Calculated properties

Crystal & Symmetry & Method & Volume [Å^3/atom] \\
\hline
AlHf$_4$Ta$_2$N$_8$ & I4/mmm & r2SCAN & 11.4 \\